DFT results

crystal & symmetry & system & method & remark & result \\
\hline
RhNaS$_2$ & R$\bar{3}$m & - & DFT-r2SCAN & - & cell volume per atom 17.6 Å3/atom \\
BC8 Si & - & +3% [001] uniaxial strain, lateral dimensions fixed & GFN1-xTB (tight binding) & - & minimum optical phonon frequency ω$_{min}$ at the Γ point (imaginary modes negative) 141.1 cm-1 \\
NaZnCdAlSe3S & P1 & - & DFT (LDA) & - & heat of formation -0.84 eV/atom \\
Sc4Pb3Ge & Cm & - & PET-OMAD-S (machine-learned potential) & - & transverse sound velocity v$_t$ of the polycrystalline aggregate 1.879 km s⁻¹; θ$_D$ from the mean sound velocity 220.2 K \\
Ga$_3$InPSb$_3$ & P3m1 & uniaxial strain ∥ [1$\bar{1}$00]: -2% & r²SCAN+rVV10 & - & cell volume per atom 27.5 Å3/atom \\
RbNaMgO2 & C2/c & at 5 GPa & r²SCAN+D3(BJ) & - & calculated band gap 3.87 eV \\
Ti$_2$Si$_3$ & P6$_3$/mmc & - & DFT-PBEsol & - & resistivity ρ at 300 K 50.8 μΩ cm \\
N$_3$SO$_2$F & Cc & - & rVV10 & without LO-TO splitting & maximum zone-center phonon frequency (no LO-TO splitting) 2163 cm-1 \\
Al$_4$InSbAs$_4$ & Imm2 & under biaxial strain of +1% in the (001) plane & PBEsol+D3 & - & calculated direct band gap 0.895 eV \\
TiV$_3$C$_4$ & Cmmm & - & DFT-PBEsol & - & θ$_D$ from the mean sound velocity 983.4 K \\
ZnSbS$_3$ & C2/m & - & HSE06+D3(BJ) & doubtful: it relaxed to a cell whose proportions differ from the given one's by over 8% & calculated direct band gap 1.374 eV; hole eff. mass (directional harmonic avg.) 0.585 m_e \\
SrBa$_3$O$_4$ & Cmmm & - & DFT-HSE06 & - & unit-cell parameter a 7.703 Å; lattice parameter b 10.88 Å; length of lattice vector c 3.846 Å; calculated density 5.806 g/cm^3; mean NN distance 2.694 Å \\